{"formula": "InGaSeTe", "sg": "R3m", "case": "-3% biaxial strain in the (0001) plane, other dimensions held", "xc": "DFT-LDA", "lowest optical phonon at the zone centre (negative if imaginary) [cm⁻¹]": 41.82}
{"formula": "TaVS₅", "sg": "I4mm", "xc": "PET-OMAD-S (machine-learned potential)", "lowest optical phonon at the zone centre (negative if imaginary) [cm⁻¹]": -44.30}
{"formula": "Ca₄AlBi", "sg": "P4mm", "xc": "PET-MAD-S 1.6 (machine-learned potential)", "lowest optical phonon at the zone centre (negative if imaginary) [cm⁻¹]": 72.24}
{"formula": "gray antimony (Sb)", "case": "at 4 GPa", "xc": "MACE-MPA-0 (machine-learned potential)", "lowest optical phonon at the zone centre (negative if imaginary) [cm⁻¹]": 96.53}
{"formula": "ordered Ta₀.₅Nb₀.₅Ir", "sg": "P4/mmm", "case": "-1.6% biaxial strain in the (001) plane", "xc": "MACE-MPA-0 (machine-learned potential)", "lowest optical phonon at the zone centre (negative if imaginary) [cm⁻¹]": 79.13}
{"formula": "GaAlB₂N₄", "sg": "Cm", "case": "-3% uniaxial strain along [001]", "xc": "GGA-PBEsol", "lowest optical phonon at the zone centre (negative if imaginary) [cm⁻¹]": 189.5, "mean electronic relative permittivity": 5.111, "long-wavelength refractive index (mean over directions)": 2.261}
{"formula": "In2S3", "sg": "R-3c", "xc": "GGA-PBEsol", "lowest optical phonon at the zone centre (negative if imaginary) [cm⁻¹]": 61.06}
{"formula": "Fe₅Co₆Pt₂Cu", "sg": "P4mm", "xc": "EAM (force field)", "lowest optical phonon at the zone centre (negative if imaginary) [cm⁻¹]": 49.99}
{"formula": "MoSSe", "case": "isolated sheet, -3% biaxial strain in its plane", "xc": "r²SCAN", "lowest optical phonon at the zone centre (negative if imaginary) [cm⁻¹]": 140.5}
{"formula": "Fe₂Ni₃", "sg": "R3̄m", "xc": "EAM (force field)", "lowest optical phonon at the zone centre (negative if imaginary) [cm⁻¹]": 76.85}
{"formula": "ZrNbFe₂", "sg": "Amm2", "xc": "PET-OMat-S (machine-learned potential)", "remark": "doubtful: it relaxed to a cell whose proportions differ from the given one's by over 8%", "lowest optical phonon at the zone centre (negative if imaginary) [cm⁻¹]": 136.0}
{"formula": "Ir₂GaSb", "sg": "P6̄m2", "xc": "PET-MAD-S 1.6 (machine-learned potential)", "lowest optical phonon at the zone centre (negative if imaginary) [cm⁻¹]": 77.28}
{"formula": "PbBr2", "case": "sheet", "xc": "PET-OMat-S (machine-learned potential)", "lowest optical phonon at the zone centre (negative if imaginary) [cm⁻¹]": 57.87}
{"formula": "Cd2SeTe", "sg": "R3m", "case": "-1% biaxial strain in the (0001) plane", "xc": "Stillinger-Weber (force field)", "lowest optical phonon at the zone centre (negative if imaginary) [cm⁻¹]": 62.80}
{"formula": "TiNbRu₂", "sg": "Fm3̄m", "xc": "DFT-LDA", "lowest optical phonon at the zone centre (negative if imaginary) [cm⁻¹]": 181.6}
{"formula": "Ta₂MoN₃", "sg": "P6̄", "xc": "PET-OMat-S (machine-learned potential)", "lowest optical phonon at the zone centre (negative if imaginary) [cm⁻¹]": 145.2}